SnTa2O6 in C2/c, interstitial Sn by r2SCAN with HSE06 band edges (remark: further charges may be stable) -> emission width at 300 K (electron capture at charge +3) 0.42 eV
silicon nitride (Si3N4), migration of the P_N–V_N pair, β-phase, singly positive by CCSD(T) embedded in RPA+ (remark: At the highest saddle the closed shell isn't the lowest electronic state; this method missed its lab check) -> migration barrier (along [0 0 1]) 5.00 eV
Sr10(PO4)6S in P-3, (01-11) surface, ending in O over Sr and O by DFT-r2SCAN -> outer atoms move out from slab middle (O) -0.07 Å
rhombohedral chromium tribromide, (10-17) facet, terminated by Br over Br, Br, Cr, Br and Cr by r2SCAN+U+rVV10 -> filled surface states above valence top 0.28 eV, empty surface states below conduction bottom 0.37 eV, tensile surface stress averaged over directions 0.0 N/m
As1 I6 Mg1 Rb1 in P312, magnesium antisite on the arsenic site (Mg_As) by r2SCAN+rVV10 with HSE06 band edges (remark: further charges may be stable) -> emission width at 300 K (electron capture at charge 0) 0.60 eV
Al1 Mg1 Si1 in Pnma, (100) facet, terminated by Mg over Al by DFT-r2SCAN -> surface energy 0.93 J/m2
Cu2Zn0.5Fe0.5GeS4 in I-42m, random alloy by DFT-r2SCAN -> mean sizes of spin moments in atomic spheres (Fe) 3.21 μB
YbRu3B2 in P6/mmm, (0001) surface, ending in half a plane of YbB2 over 3 Ru by DFT-r2SCAN -> outer atoms move out from slab middle (Yb) 0.12 Å, outer atoms move out from slab middle (B) -0.24 Å
Al1 Pd2 Sb1 Ti2 in I-42d, tellurium replacing antimony (Te_Sb), defect formation energy minimized over growth conditions by r2SCAN with HSE06 band edges (remark: further charges may be stable) -> formation energy with Fermi level in mid gap 0.64 eV
Au1 Ba1 La1 Se2 Te1 in Cmcm, tellurium vacancy (V_Te) by r2SCAN+rVV10 with HSE06 band edges (remark: further charges may be stable) -> emission width at 300 K (electron capture at charge +2) 0.40 eV
Cr1 Si3 Ti4 in I4/mcm, (211) facet, terminated by Ti over 2 Ti by DFT-r2SCAN -> outer atoms move out from slab middle (Ti) -0.26 Å
zirconium silicate (ZrSiO4) in I4_1/amd, Pt_i diffusion, zircon-type, doubly positive by DFT-r2SCAN -> migration barrier (along [0 0 1]) 1.11 eV, upper bound on the migration barrier (in all three dimensions) 2.62 eV
As4 Cd2 Si1 in Pnma, selenium replacing arsenic (Se_As), 4c position, (x, y, z) = (0.1, 0.25, 0.96), growth chemical potentials minimizing the defect's E_form by r2SCAN with HSE06 band edges (remark: further charges may be stable) -> formation energy with Fermi level at valence band top (charge +1) 0.57 eV, formation energy with Fermi level at valence band top (charge 0) 1.33 eV
Ca6 Ga1 N5 in P6_3/mcm, lanthanum replacing calcium (La_Ca), defect formation energy minimized over growth conditions by r2SCAN with HSE06 band edges -> formation energy with Fermi level in mid gap -0.55 eV
O2 Rb1 Yb1 in R-3m, (10-14) facet, terminated by O over RbYb by DFT-r2SCAN -> outer atoms move out from slab middle (O) -0.14 Å
Ca2 Cl1 O4 V1 in Pbcm, nitrogen replacing oxygen (N_O), at (0.46, 0.23, 0.62) on a 8e lattice site by r2SCAN with HSE06 band edges -> unpaired electrons (charge +3) 0.00, unpaired electrons (charge +2) 1, unpaired electrons (charge +1) 0.00, unpaired electrons (charge 0) 1, unpaired electrons (charge -1) 0.00
wurtzite copper iodide, (21-30) facet, terminated by CuI over CuI by r2SCAN+rVV10 -> surface energy 0.34 J/m2
F2 O3 Sr2 Ti1 in P4/nmm, oxygen antisite on the fluorine site (O_F), 2c position, (x, y, z) = (0.25, 0.25, 0.56), growth chemical potentials minimizing the defect's E_form by r2SCAN with HSE06 band edges (remark: further charges may be stable) -> formation energy with Fermi level at valence band top (charge 0) 0.90 eV, formation energy with Fermi level at valence band top (charge -1) 1.82 eV
Sc2S3 in C2/m, Sc vacancy, site 2d at 0 0.5 0.5, in the growth that favours it most by r2SCAN with HSE06 band edges -> formation energy with Fermi level in mid gap 1.92 eV
Au1 In2 Ni1 in P-3m1, (0001) facet, terminated by Au over In by DFT-r2SCAN -> work function 4.28 eV
Mg1 O3 Zn2 in Imm2, nitrogen replacing oxygen (N_O), 4d position, fractional coordinates 0, 0.17, 0.75, optimal growth conditions for forming this defect by r2SCAN with HSE06 band edges -> formation energy with Fermi level in mid gap 2.59 eV
R-Nb2O5 in C2/m, Mo on Nb's site by DFT-HSE06 -> emission width at 300 K (hole capture at charge 0) 0.77 eV
niobium dioxide (NbO2) in P2_1/c, hydrogen at an interstitial site (H_i), defect formation energy minimized over growth conditions by r2SCAN with HSE06 band edges -> formation energy with Fermi level at valence band top (charge +1) 0.66 eV, formation energy with Fermi level at valence band top (charge -1) 2.64 eV
bixbyite yttria, aluminum-fluorine pair (Al_Y–F_O) by PBE0 -> transition level above valence band (+2/+1) 1.02 eV, transition level above valence band (+1/0) 5.38 eV, transition level above valence band (0/-1) 5.42 eV
Rb2 Se2 Te1 in Cmc2_1, (010) facet, terminated by Rb over Rb and 2 Se, from the bulk band edges by r2SCAN+rVV10 -> ionization energy 3.22 eV
Mo1 S4 W1 in P-3m1, rhenium replacing tungsten (Re_W) by r2SCAN+rVV10 with HSE06 band edges (remark: further charges may be stable) -> unpaired electrons (charge +1) 0.00, unpaired electrons (charge 0) 1
wurtz-stannite Li2CdSiS4, cadmium vacancy (V_Cd) by r2SCAN with HSE06 band edges (remark: further charges may be stable) -> zero phonon line (electron capture at charge -1) 2.06 eV, relaxation energy (electron capture at charge -1) 0.51 eV, mean phonon energy (electron capture at charge -1) 52 meV, lower bound on the Huang Rhys factor (electron capture at charge -1) 9.7, classical barrier to nonradiative capture (electron capture at charge -1) 1.20 eV, emission peak if radiative (electron capture at charge -1) 1.56 eV
Bi12 O20 Sn1 in I23, (100) facet, terminated by 2 O over 2 O and 4 Bi, from the bulk band edges by DFT-HSE06 -> ionization energy 5.24 eV
bixbyite indium(III) oxide in Ia-3, nitrogen-vacancy pair (N_O–V_O) by PBE0 (remark: the host may rearrange around N_O–v_O(+4)) -> transition level above valence band (+4/+1) 1.35 eV
BaBiBS4 in C2/m by DFT-r2SCAN -> nearest neighbours (B–S) 1.79 Å, nearest neighbours (Bi–S) 2.51 Å, nearest neighbours (Ba–S) 3.24 Å
Cu2 Hg1 S4 Si1 in Pmn2_1, mercury antisite on the copper site (Hg_Cu) by DFT-HSE06 (remark: further charges may be stable) -> transition level above valence band (+1/0) 1.62 eV, transition level below conduction band (+1/0) 0.02 eV
GaSiSe3 in P-31m by r2SCAN+rVV10 -> energy above hull 58 meV/atom, cohesive energy 3.71 eV/atom, density 4.82 g/cm³